Computed values

Mg2Si2P3As in C2
functional: PBEsol+D3
conduction-band effective mass: 0.34 m_0

Zn3PCl3 in Pm
functional: BEEF-vdW
conduction-band effective mass: 0.28 m_0

Sn2GeS5Se in P3m1
functional: DFT-r2SCAN
conduction-band effective mass: 0.52 m_0

CsRbYInO4 in P2/m
functional: mTASK
conduction-band effective mass: 0.41 m_0

HfHgS2 in R-3m
functional: DFT-r2SCAN
remark: doubtful: the gap is so narrow that the bands may be inverted
conduction-band effective mass: 0.43 m_0

Pb3CdTe2S2 in Pmmm
functional: GAM
remark: doubtful
conduction-band effective mass: 0.33 m_0

Mg2Sc2N2SO in I4/mmm
functional: DFT-PBEsol
conduction-band effective mass: 0.25 m_0

Cs2Sn2Br5I in Amm2
functional: EV93
conduction-band effective mass: 0.21 m_0